DFT (LDA) gives LuInAl<sub>2</sub>O<sub>6</sub> (space group R3, #146) (remark: doubtful: it includes the strain energy of another functional's geometry) an energy of mixing from LuAlO3 and InAlO3 in the R3c structure of 14.10 meV/atom. DFT-PBE predicts that the (001) wolframite-type ScTaO<sub>4</sub> surface (space group P2/c, #13) (7.7 Å slab) has a mean distance to the nearest neighbour of 1.937 Å, a distance between the film's outermost nuclei of 6.810 Å and a shortest distance between two atoms of 1.855 Å. DFT-PBEsol gives the (010) surface of BaPSe3 (space group P21/c) (8.1 Å film) a calculated smallest direct gap of 0.206 eV. DFT-PBEsol gives In5P4As (space group R3m) a formation energy of -0.20 eV/atom.